Calculated properties

compound; case; functional; remark; ¹⁷⁷Hf principal hyperfine coupling constant (smallest in magnitude) [MHz]; hafnium-177 hyperfine interaction tensor eigenvalue with the middle absolute value [MHz]; hafnium-177 hyperfine interaction tensor eigenvalue farthest from zero [MHz]
baddeleyite-type HfO2; nearest-neighbor Mg_{Hf}–Nb_{Hf} pair, charge 0, spin 1/2, about C1 symmetry, nucleus: Hf with 7 O at 2.06 to 2.23 Å, 2.23 Å from the atom with the most spin; HSE06 hybrid DFT; "this charge is never the stable one; the isotropic part lacks core polarization"; -15.9; -16.6; -18.1